* ScPdGa in P-6m2: r2SCAN calculated band gap 0.00 eV
* orthorhombic silver chromium gallium fluoride (Ag2CrGaF8) in Cmmm, (010) slab, 3.8 Å slab: PBEsol surface energy 0.09 J/m²
* rhombohedral scandium silver carbide (Sc2Ag2C) in R-3m, (10-11) slab, 11.2 Å slab: optB86b-vdW (remark: doubtful: it includes the strain energy of another functional's geometry) surface energy 1.22 J/m²
* tetragonal Fr5HF4 in I4/m: PBEsol formation energy -2.06 eV per atom
* tetragonal barium tin titanium oxide (BaSnTi2O6) in P4mm: HSE06 (remark: doubtful: it relaxed to a cell whose proportions differ from the given one's by over 8%) calculated widest gap near the Fermi level 2.253 eV, calculated gap between filled and empty levels 2.253 eV
* cubic manganese mercury selenide (MnHg3Se4) in P-43m, Cu(Mn) defect, 1-in-4 replacement: PBEsol density of states within about 0.4 eV of the Fermi level 0.194 states/eV per atom, spin polarisation near the Fermi level 70.66 %, net spin moment of the cell 13.97 μB, largest spin moment on one atom 4.023 μB
* cubic CaLaInGa intermetallic in F-43m, (110) slab, 5.3 Å slab: HSE06 density of states within about 0.2 eV of the Fermi level 0.777 states/eV per atom
* Ca2LaNbO6 in Pc, Mo substituting for Nb, 1 in 4: EV93 net spin moment of the cell 0.994 μB, largest spin moment on one atom 0.800 μB